SnGe5 [#44]; PET-MAD-S 1.6 (machine-learned potential); lowest optical phonon frequency at Γ (imaginary shown as negative) 63.44 cm^-1
MnCoNi4 [#25]; DFT-PBEsol (remark: doubtful: two programs disagree under PBEsol); total magnetic moment per atom 1.01 μB per atom